Compound  Space group  Case  Method  Remark  Result
trigonal Al2Ga4As3Sb3  #156  -  r2SCAN meta-GGA  without LO-TO splitting  top zone-centre optical mode 342 cm⁻¹
Hf3TaO  Pm-3m  +3% uniaxial strain along [110]  HSE06 hybrid DFT  -  calculated band gap Eg 0.0 eV